DFT results

Calculations on N on Te's site in Ge2TeSe (Pm) with r2SCAN+rVV10 with HSE06 band edges yield a (0/−) CTL above the VBM of 0.00 eV and a (0/−) CTL below the CBM of 0.20 eV.
Calculations on a (0 0 1) slab of lanthanum rhodium oxide (LaRhO3) (#62) (outermost layer 2 O, subsurface O, from the bulk band edges) with DFT (r2SCAN) yield an electron affinity of 3.64 eV.
With r2SCAN+rVV10, we obtain for the BiAgK2 (1 1 0) surface (#63) (outermost layer K, subsurface Bi) a surface relaxation Δz of the outer K atoms (relative to the slab center, outward positive) of -0.45 Å.
With hybrid DFT (HSE06), we obtain for a (0 0 1) slab of praseodymium oxytelluride (Pr2O2Te) (#139) (outermost layer a half-occupied layer of Te, subsurface Pr, from the bulk band edges) (remark: 4f levels left out) an ionization potential of 6.38 eV.
Calculations on Zn vacancy in MgHgZn2S4 (I-42m) with r2SCAN with HSE06 band edges (remark: further charges may be stable) yield a ZPL of the conduction-band-to-defect transition (initial charge state -1) of 1.48 eV, a Franck–Condon relaxation energy on electron trapping by the -1 charge state of 0.54 eV, an average vibrational quantum for electron capture by a centre of charge -1 of 24 meV, a lower-bound estimate of the Huang–Rhys parameter S for electron trapping in charge state -1 of 22.7, a classical barrier height E_b for radiationless electron capture at defect charge -1 of 0.41 eV and a photoluminescence peak energy for radiative recombination of a conduction-band electron with the defect in charge state -1 of 0.94 eV.
With hybrid DFT (HSE06), we obtain for the V6Fe4Cu3O24 (0 1 -1) surface (#1) (outermost layer O, subsurface a half-occupied layer of Cu2O2 and VO2, from the bulk band edges) an ionization potential of 7.98 eV.
Calculations on W on Hf's site next to Zr on Hf's site in monoclinic HfO2 (P21/c) with hybrid DFT (HSE06) yield an E_bind for W_Hf[2+] + Zr_Hf[0] ⇌ (W_Hf-Zr_Hf)[2+] (positive means attraction) of 0.02 eV, an E_bind for W_Hf[+] + Zr_Hf[0] ⇌ (W_Hf-Zr_Hf)[+] (positive means attraction) of 0.01 eV, an E_bind for W_Hf[0] + Zr_Hf[0] ⇌ (W_Hf-Zr_Hf)[0] (positive means attraction) of 0.01 eV and an E_bind for W_Hf[−] + Zr_Hf[0] ⇌ (W_Hf-Zr_Hf)[−] (positive means attraction) of -0.29 eV.
With r2SCAN+rVV10 with HSE06 band edges, we obtain for Br on S's site in GaS (P-6m2) (site 2i at 2/3 1/3 0.15) a zero-phonon line (ZPL) for hole capture at q = 0 of 1.67 eV, a relaxation energy for hole capture in charge state 0 of 0.66 eV, a ⟨ħω⟩ (h⁺ capture, initial q = 0) of 21 meV, a HR factor S, lower limit (h⁺ capture, charge state 0) of 31.4, a classical activation barrier to radiationless hole capture at a centre of charge 0 of 0.39 eV and an emission peak energy for radiative hole capture in charge state 0 of 1.01 eV.